First-principles data

Calculations on La2Nb2SiO9 (C2/m) with evGW@r²SCAN yield a calculated minimum direct energy gap of 2.376 eV.
With optB88-vdW, we obtain for RhCo$_{2}$Ru$_{2}$Al$_{5}$ (P4/mmm) a calculated E$_{g}$ of 0.00 eV.
With PBEsol, we obtain for FeGe$_{2}$ (P4$_{2}$/mnm) a modulus of rigidity (Hill average) of 63.80 GPa, a Young's modulus (Voigt–Reuss–Hill average) of 164.6 GPa, a ΔE relative to I4/mcm of 52.41 meV/atom and a ν (Hill average) of 0.290.
With rSCAN, we obtain for Co$_{3}$Ge$_{2}$Te$_{2}$ (R$\bar{3}$m) a net spin moment of 0.60 Bohr magnetons per atom.
Calculations on C$_{14}$H$_{14}$I$_{6}$Sn (Cc) with SG4 yield a m$_{e}$* of 0.48 mₑ.
Calculations on Sr2Ni2As2N (C2/m) (+2% uniaxial strain along [001]) with SevenNet-l3i5 (machine-learned potential) yield an E(ε) − E(0) of 1.246 meV/atom and a uniaxial stress (tension positive) of 0.982 GPa.
With optPBE-vdW, we obtain for CuCl$_{2}$ (P2$_{1}$/c) a net spin moment of 0.33 Bohr magnetons per atom.
Calculations on VMo$_{2}$TaSe$_{8}$ (P3m1) (-1.5% uniaxial strain along [11-20]) with PBEsol+SOC yield a DOS near E$_{F}$ (about ±0.4 eV) of 0.319 states/eV per atom, a largest atomic spin magnetic moment of 0.877 μB and a largest orbital moment magnitude on any atom of 0.009 μB.